DFT results

transition state of the gas-phase reaction Ru(tmm)(CO)2 + Si(OH)(CH3)(OSiH3)2 → RuH(OSi(CH3)(OSiH3)2)(tmm)(CO)2, triplet path; second reactant: a molecular model of a silanol beside a methyl; surface modeled: a low-k organosilicate; tmm: trimethylenemethane / ωB97X-D3(BJ) / imaginary-mode wavenumber (magnitude) 1244 cm^-1 / Hirshfeld fragment charge (first reactant) 0.26 e / fragment spin population of reactant 1 1.72
activated complex of the gas-phase reaction in which SiH<sub>2</sub>Cl<sub>2</sub> silylates Zn(C<sub>2</sub>H<sub>5</sub>)<sub>2</sub> to yield Zn(SiHCl<sub>2</sub>)(C<sub>2</sub>H<sub>5</sub>) and C<sub>2</sub>H<sub>6</sub>, singlet path / ωB97X-D3(BJ) / imaginary-mode wavenumber (magnitude) 1421 cm^-1 / Zn–Cl distance for the extra bond between the two reactants 2.51 Å / MBO of the extra Zn–Cl bond between the two reactants 0.37 / Zn–H distance for the extra bond between the two reactants 1.89 Å / MBO of the extra Zn–H bond between the two reactants 0.16 / Hirshfeld fragment charge (first reactant) 0.19 e
activated complex of the gas-phase reaction in which Si<sub>2</sub>H<sub>6</sub> silylates NiCl<sub>2</sub> to yield Ni(SiH<sub>3</sub>)Cl and SiH<sub>3</sub>Cl, triplet path / ωB97X-V / imaginary-mode wavenumber (magnitude) 241 cm^-1 / Ni–Si distance for the extra bond between the two reactants 2.30 Å / MBO of the extra Ni–Si bond between the two reactants 0.53 / Ni–H distance for the extra bond between the two reactants 1.78 Å / MBO of the extra Ni–H bond between the two reactants 0.29 / Hirshfeld fragment charge (first reactant) -0.19 e
the transition state of the gas-phase ligand exchange RhCl(PF3)2 + SiH2Cl2 → RhH(PF3)2 + SiHCl3, singlet path, step 2 of 2 / ωB97X-D3(BJ) / imaginary-mode wavenumber (magnitude) 38 cm^-1 / Rh–Si distance for the extra bond between the two reactants 2.47 Å / MBO of the extra Rh–Si bond between the two reactants 0.62 / P–H distance for the extra bond between the two reactants 2.27 Å / MBO of the extra P–H bond between the two reactants 0.14 / Hirshfeld fragment charge (first reactant) 0.12 e
transition state for the gas-phase ligand-exchange reaction Ti(CH<sub>3</sub>)Cl<sub>3</sub> + Si<sub>2</sub>H<sub>6</sub> → TiH(CH<sub>3</sub>)Cl<sub>2</sub> + SiH<sub>3</sub>SiH<sub>2</sub>Cl, singlet path / ωB97X-D3(BJ) / imaginary-mode wavenumber (magnitude) 255 cm^-1 / Ti–Si distance for the extra bond between the two reactants 2.98 Å / MBO of the extra Ti–Si bond between the two reactants 0.24 / Hirshfeld fragment charge (first reactant) -0.03 e
transition state of the gas-phase reaction Hf(CH3O)3Cp + B(OH)(OSiH3)2 → Hf(OB(OSiH3)2)(CH3O)2Cp + CH3OH, singlet path; second reactant: a molecular model of boron's hydroxyl; surface modeled: silica / ωB97X-D3(BJ) / imaginary-mode wavenumber (magnitude) 832 cm^-1 / Hirshfeld fragment charge (first reactant) 0.16 e
the transition state of the gas-phase protolysis Pt(CH3)2(CO)2 + HCl → Pt(CH3)Cl(CO)2 + CH4, singlet path / ωB97X-D3(BJ) / imaginary-mode wavenumber (magnitude) 1036 cm^-1 / Pt–H distance for the extra bond between the two reactants 1.94 Å / MBO of the extra Pt–H bond between the two reactants 0.14 / Hirshfeld fragment charge (first reactant) 0.37 e
the transition state of the gas-phase abstraction RhH(CO)4 + CH3 → Rh(CO)4 + CH4, doublet path / ωB97X-D3(BJ) / imaginary-mode wavenumber (magnitude) 123 cm^-1 / Hirshfeld fragment charge (first reactant) -0.03 e / fragment spin population of reactant 1 0.14
transition state of the gas-phase reaction HfCpCl3 + HOSiH2OSiH2OH → Hf(OSiH2OSiH2OH)Cl3 + CpH, singlet path; second reactant: a molecular model of a pair of neighbouring silanols; surface modeled: silica / ωB97X-D3(BJ) (remark: another of the model's groups binds in the highest saddle, which may lie too low) / imaginary-mode wavenumber (magnitude) 1238 cm^-1 / Hf–O distance for the extra bond between the two reactants 2.35 Å / MBO of the extra Hf–O bond between the two reactants 0.34 / Hirshfeld fragment charge (first reactant) -0.13 e
transition state of the gas-phase reaction MoCp2 + Si(NH2)4 → MoH(NHSi(NH2)3)Cp2, singlet path; second reactant: a molecular model of an amino group; surface modeled: silicon nitride / ωB97X-D3(BJ) / imaginary-mode wavenumber (magnitude) 1315 cm^-1 / Hirshfeld fragment charge (first reactant) 0.17 e
transition state for the gas-phase ligand-exchange reaction Nb(CH<sub>3</sub>)<sub>3</sub>Cl<sub>2</sub> + SiH<sub>2</sub>Cl<sub>2</sub> → Nb(CH<sub>3</sub>)<sub>2</sub>Cl<sub>3</sub> + SiH<sub>2</sub>ClCH<sub>3</sub>, singlet path / ωB97X-D3(BJ) / imaginary-mode wavenumber (magnitude) 215 cm^-1 / Hirshfeld fragment charge (first reactant) 0.08 e
gas-phase Ga(CH<sub>3</sub>)<sub>3</sub> + OH → Ga(CH<sub>2</sub>)(CH<sub>3</sub>)<sub>2</sub> + H<sub>2</sub>O abstraction transition state, doublet path / ωB97X-D3(BJ) / imaginary-mode wavenumber (magnitude) 1442 cm^-1 / Ga–O distance for the extra bond between the two reactants 2.01 Å / MBO of the extra Ga–O bond between the two reactants 0.57 / Hirshfeld fragment charge (first reactant) 0.16 e / fragment spin population of reactant 1 0.95
first-order saddle point for formation of Hf(CH<sub>3</sub>O)<sub>3</sub>(HCHO) and H<sub>2</sub> from Hf(CH<sub>3</sub>O)<sub>4</sub> and atomic H via gas-phase abstraction, doublet path / ωB97X-D3(BJ) / imaginary-mode wavenumber (magnitude) 1330 cm^-1 / Hirshfeld fragment charge (first reactant) 0.05 e / fragment spin population of reactant 1 0.54
gas-phase MoO<sub>2</sub>Cl<sub>2</sub> + SiCl<sub>3</sub> → MoO<sub>2</sub>Cl + SiCl<sub>4</sub> abstraction transition state, doublet path / ωB97X-D3(BJ) / imaginary-mode wavenumber (magnitude) 72 cm^-1 / Mo–Si distance for the extra bond between the two reactants 2.75 Å / MBO of the extra Mo–Si bond between the two reactants 0.46 / Hirshfeld fragment charge (first reactant) -0.11 e / fragment spin population of reactant 1 0.65
the transition state of the gas-phase insertion BBr3 + SiCl2 → BBr2SiBrCl2, singlet path / ωB97X-D3(BJ) / imaginary-mode wavenumber (magnitude) 115 cm^-1 / Hirshfeld fragment charge (first reactant) 0.05 e
the transition state of the gas-phase ligand exchange MoOCl4 + Si2H6 → MoH(O)Cl3 + SiH3SiH2Cl, singlet path / ωB97X-D3(BJ) / imaginary-mode wavenumber (magnitude) 158 cm^-1 / Mo–Si distance for the extra bond between the two reactants 3.11 Å / MBO of the extra Mo–Si bond between the two reactants 0.25 / Hirshfeld fragment charge (first reactant) 0.01 e
the transition state of the gas-phase silylation Ta(CH3)3Cl2 + SiH4 → Ta(SiH3)(CH3)3Cl + HCl, singlet path / ωB97X-D3(BJ) / imaginary-mode wavenumber (magnitude) 58 cm^-1 / Hirshfeld fragment charge (first reactant) 0.03 e
transition state of the gas-phase reaction Hf(CH3O)(MeCp)2(CH3) + HOSiH2OSiH2OH → Hf(OSiH2OSiH2OH)(CH3O)(MeCp)(CH3) + MeCpH, singlet path; second reactant: a molecular model of a pair of neighbouring silanols; surface modeled: silica; MeCpH: 1-methylcyclopentadiene / ωB97X-D3(BJ) / imaginary-mode wavenumber (magnitude) 1216 cm^-1 / Hirshfeld fragment charge (first reactant) 0.17 e
transition state of the gas-phase oxidative addition Rh(MeCp) + Si2H6 → Rh(MeCp)(SiH3)2, triplet path, step 2 of 2 / ωB97X-D3(BJ) / imaginary-mode wavenumber (magnitude) 151 cm^-1 / Rh–H distance for the extra bond between the two reactants 1.73 Å / MBO of the extra Rh–H bond between the two reactants 0.37 / Hirshfeld fragment charge (first reactant) 0.12 e / fragment spin population of reactant 1 1.76
transition state of the gas-phase ligand exchange Rh(C2H4)2(acac) + AlH3 → RhH(C2H4)2 + AlH2(acac), singlet path, step 2 of 2; acac: acetylacetonate / ωB97X-D3(BJ) / imaginary-mode wavenumber (magnitude) 69 cm^-1 / Rh–Al distance for the extra bond between the two reactants 2.44 Å / MBO of the extra Rh–Al bond between the two reactants 0.48 / Rh–H distance for the extra bond between the two reactants 1.75 Å / MBO of the extra Rh–H bond between the two reactants 0.36 / Hirshfeld fragment charge (first reactant) -0.05 e
transition state of the gas-phase ligand exchange Ir(acac)(CO)2 + SiH3N(CH3)2 → Ir(N(CH3)2)(CO)2 + SiH3OC(CH3)(CHC(CH3)(O)), singlet path, step 2 of 2; acac: acetylacetonate / ωB97X-D3(BJ) / imaginary-mode wavenumber (magnitude) 56 cm^-1 / Hirshfeld fragment charge (first reactant) 0.11 e
the transition state of the gas-phase reaction Si(CH3)2(N(CH3)2)2 + Si(NH2)(OSiH3)3 → Si(CH3)2(N(CH3)2)(NHSi(OSiH3)3) + HN(CH3)2, singlet path; second reactant: a molecular model of an amino group on oxide; surface modeled: silicon oxynitride / ωB97X-D3(BJ) / imaginary-mode wavenumber (magnitude) 115 cm^-1 / Hirshfeld fragment charge (first reactant) 0.36 e
the transition state of the gas-phase protolysis SiH2I2 + HCOOH → SiH2IOCHO + HI, singlet path / ωB97X-D3(BJ) / imaginary-mode wavenumber (magnitude) 102 cm^-1 / Hirshfeld fragment charge (first reactant) -0.27 e
transition state of the gas-phase ligand exchange TiI4 + Al(N(CH3)2)3 → Ti(N(CH3)2)I3 + Al(N(CH3)2)2I, singlet path / ωB97X-D3(BJ) / imaginary-mode wavenumber (magnitude) 64 cm^-1 / Hirshfeld fragment charge (first reactant) 0.18 e
transition state of the gas-phase abstraction Ru(cymene)(tmm) + CH3 → Ru(cyclo[C(C(CH3)2)CHCHC(CH3)CHCH])(tmm) + CH4, doublet path; cymene: p-cymene, tmm: trimethylenemethane / ωB97X-D3(BJ) / imaginary-mode wavenumber (magnitude) 1618 cm^-1 / Hirshfeld fragment charge (first reactant) 0.01 e / fragment spin population of reactant 1 0.46
transition state of the gas-phase abstraction Cu(iPr-amd) + H → Cu(CH3CH(CH3)NC(CH2)NCH(CH3)CH3) + H2, doublet path; iPr-amd: N,N'-diisopropylacetamidinate / ωB97X-D3(BJ) / imaginary-mode wavenumber (magnitude) 1471 cm^-1 / Hirshfeld fragment charge (first reactant) 0.01 e / fragment spin population of reactant 1 0.57
transition state for the gas-phase ligand-exchange reaction SiH<sub>2</sub>Cl<sub>2</sub> + Zn(C<sub>2</sub>H<sub>5</sub>)<sub>2</sub> → SiH<sub>2</sub>ClCH<sub>2</sub>CH<sub>3</sub> + Zn(C<sub>2</sub>H<sub>5</sub>)Cl, singlet path / ωB97X-D3(BJ) / imaginary-mode wavenumber (magnitude) 191 cm^-1 / Si–Zn distance for the extra bond between the two reactants 2.66 Å / MBO of the extra Si–Zn bond between the two reactants 0.13 / Cl–Zn distance for the extra bond between the two reactants 2.60 Å / MBO of the extra Cl–Zn bond between the two reactants 0.28 / Hirshfeld fragment charge (first reactant) -0.11 e
transition state of the gas-phase reaction HfCpCl3 + cyclo[NHSiH2NHSiH2] → Hf(NHSiH2NHSiH2Cl)CpCl2, singlet path; second reactant: a molecular model of a silazane ring of two Si; surface modeled: silicon nitride / ωB97X-D3(BJ) / imaginary-mode wavenumber (magnitude) 61 cm^-1 / Hirshfeld fragment charge (first reactant) 0.08 e
SiCl<sub>3</sub>(CH<sub>2</sub>CH<sub>2</sub>CH<sub>3</sub>) + Si(NH<sub>2</sub>)(OSiH<sub>3</sub>)<sub>3</sub> → SiCl<sub>2</sub>(NH<sub>2</sub>)(CH<sub>2</sub>CH<sub>2</sub>CH<sub>3</sub>) + SiCl(OSiH<sub>3</sub>)<sub>3</sub> transition state (gas phase), singlet path, step 1 of 2; second reactant: a molecular model of an amino group on oxide; surface modeled: silicon oxynitride / ωB97X-D3(BJ) / imaginary-mode wavenumber (magnitude) 76 cm^-1 / Hirshfeld fragment charge (first reactant) -0.16 e
the transition state of the gas-phase ligand exchange NbF5 + Si2H6 → NbHF4 + SiH3SiH2F, singlet path / ωB97X-D3(BJ) / imaginary-mode wavenumber (magnitude) 284 cm^-1 / Nb–Si distance for the extra bond between the two reactants 3.05 Å / MBO of the extra Nb–Si bond between the two reactants 0.20 / Hirshfeld fragment charge (first reactant) 0.00 e
the transition state of the gas-phase abstraction In(CH3)3 + OH → In(CH2)(CH3)2 + H2O, doublet path / ωB97X-D3(BJ) / imaginary-mode wavenumber (magnitude) 1440 cm^-1 / In–O distance for the extra bond between the two reactants 2.21 Å / MBO of the extra In–O bond between the two reactants 0.49 / Hirshfeld fragment charge (first reactant) 0.20 e / fragment spin population of reactant 1 0.95
transition state for the gas-phase ligand-exchange reaction SiBr<sub>4</sub> + AlH<sub>3</sub> → SiHBr<sub>3</sub> + AlH<sub>2</sub>Br, singlet path, step 2 of 2 / ωB97X-D3(BJ) / imaginary-mode wavenumber (magnitude) 68 cm^-1 / Si–Al distance for the extra bond between the two reactants 2.93 Å / MBO of the extra Si–Al bond between the two reactants 0.17 / Hirshfeld fragment charge (first reactant) -0.01 e